We ran DFT (r2SCAN) on Ce2Pd2In in P4/mbm and found that its formation enthalpy is -0.81 eV atom⁻¹.
When tetragonal Fr2Np(AsO4)2 in I4_1/amd is calculated with r²SCAN+U, the formation enthalpy is -2.17 eV atom⁻¹.
When trigonal Nb3W2Mo4 in P-3m1 is calculated with DFT (r2SCAN), the formation enthalpy is -0.10 eV atom⁻¹.
When tetragonal CaAu4Zn9 in I4/mcm is calculated with DFT (r2SCAN), the formation enthalpy is -0.31 eV atom⁻¹.
We ran r²SCAN+rVV10 on orthorhombic BaCmAgPo3 in Cmcm and found that its formation enthalpy is -1.18 eV atom⁻¹.
We ran DFT (r2SCAN) on orthorhombic Sr4Pd5ZnP6 in Immm and found that its formation enthalpy is -0.95 eV atom⁻¹.
We ran DFT (r2SCAN) on tetragonal Yb2BeSi2O7 in P-42_1m and found that its formation enthalpy is -3.16 eV atom⁻¹.
We ran r²SCAN+rVV10 on triclinic C13H9ClCu2N4 in P-1 and found that its formation enthalpy is 0.01 eV atom⁻¹.
We ran r²SCAN+rVV10 on cubic KAg3HfS4 in P-43m and found that its formation enthalpy is -0.88 eV atom⁻¹.
We ran r²SCAN+rVV10 on trigonal Cs3Ag2PuBr9 in P-3m1 and found that its formation enthalpy is -1.52 eV atom⁻¹.
We ran r²SCAN+rVV10 on La3CBi in Pm-3m and found that its formation enthalpy is -0.66 eV atom⁻¹.
We ran DFT (r2SCAN) on hexagonal Ta4Rh3Pd9 in P-6m2 and found that its formation enthalpy is -0.51 eV atom⁻¹.